Computed values

With r²SCAN, we obtain for Ta at the Σ13 (510)[001] STGB in fcc Cu (0.98 nm² per solute atom) (remark: this method missed its lab check) an impurity segregation energy from substitutional solution in bulk copper, energetically most favourable site (negative if bound) of -1.10 eV.